DFT results

According to DFT-PBE, V_N⁰ in Ga₄P₃N (Amm2) (relative to the pure elements, supercell of 32 atoms) (remark: doubtful: it includes the strain energy of another functional's geometry) has a defect formation energy of 2.18 eV.
At the PBE+D3(BJ) level, a 2D form of AlPN₂ shows an ionization potential of 6.31 eV.
According to optB88-vdW, V_Si⁰ (4-fold site) in CaZn₂Si₂ (Imm2) (relative to the pure elements, supercell of 25 atoms) (remark: doubtful: it includes the strain energy of another functional's geometry) has a defect formation energy of 0.36 eV.
According to DFT-PBEsol, V_C⁰ (next to 3 Ta and 3 Zr) in ZrTa₂C₃ (P3̄m1) (24-site supercell) has a density of states within about 0.4 eV of the Fermi level of 0.309 states/eV per atom.
At the DFT-PBEsol level, YPtCd(110) (I4mm) (10.3 Å thin film) shows a work function of 3.84 eV.
According to DFT-PBEsol, V_O⁰ in B1 CdO (32-atom host supercell, Cd-rich regime) has a defect formation energy of 0.62 eV.
According to DFT-PBE, WC(101̄0) (P6₃/mmc) (7.6 Å thin film) has a computed band gap of 0.00 eV. In the lab, bulk WC (P-6m2) shows a band gap of 0 eV (a metal, no gap).
At the DFT (r2SCAN) level, Co4HfZrSi4 (P4/mmm) shows an energy of formation of -0.74 eV per atom.
At the DFT (r2SCAN) level, Pt₂GeSi (Pmn2₁) shows a density of states within about 0.4 eV of the Fermi level of 0.231 states/eV per atom.
According to hybrid DFT (HSE06), Ti₂NbVO₈ (P1) has a net moment of 0.17 μB per atom.
According to DFT-PBE, RuNiAgAl₂(110) (I4mm) (6.3 Å thin film) has a density of states within about 0.2 eV of the Fermi level of 0.532 states/eV per atom.
According to RPBE, HfTa₂NbC₄ (P1̄) has a density of states within about 0.4 eV of the Fermi level of 0.310 states/eV per atom.
At the r2SCAN+D3(BJ) level, ZnSnAsP (Cc) shows a volume of 23.5 Å³ per atom.
According to DFT-PBEsol, Ga₃P₂Sb(010) (Imm2) (12.2 Å thin film) has an ionization potential of 4.58 eV.
At the DFT (r2SCAN) level, a sheet of beta-TeO2 (Pbca) (1 layer) (remark: doubtful: it includes the strain energy of another functional's geometry) shows an energy of formation of -1.08 eV per atom.
According to HSEsol, 2H-ScCuO₂(112̄0) (P6₃/mmc) (4.8 Å thin film) has an ionization potential of 4.81 eV.
According to DFT-PBE, a (001) film of ZrSi2 (about 9 Å thick, with Ti for the outermost Zr) has a mean distance to the nearest neighbour of 2.514 Å, a height between the outermost atoms of 7.636 Å and a distance from a replaced site to the nearest atom of the rest of the film of 2.567 Å.
According to DFT-PBEsol, Al₂Cd(100) (I4/mmm) (10.6 Å thin film) (remark: doubtful: it includes the strain energy of another functional's geometry) has a surface energy of 0.82 J/m².
According to DFT-PBEsol, a film, in (110) orientation, of Li₂GaPTe (about 10 Å thick, orientation given in the ordered crystal's axes, with silver in place of the outermost lithium) (remark: doubtful) has a density of states within about 0.2 eV of the Fermi level of 0.322 states/eV per atom.
At the DFT-PBE level, NiAuSn₆Bi₂ (C2) shows a density of states within about 0.4 eV of the Fermi level of 0.491 states/eV per atom.
At the HSE06@PBE level, the (100) surface of GaAlN2 (Pmn21) (6.3 Å film) shows a computed band gap of 3.60 eV.
At the BLYP level, Cd₂TiSnO₆ (R3) shows a volume of 13.4 Å³ per atom.
According to DFT-PBEsol, SrMg₂N₂(112̄0) (P3̄m1) (5.5 Å thin film) has an ionization potential of 2.77 eV.
According to rev-vdW-DF2, Se_Ta⁰ in WTaSe₄ (P6̄m2) (24-site supercell) has a density of states within about 0.4 eV of the Fermi level of 0.223 states/eV per atom.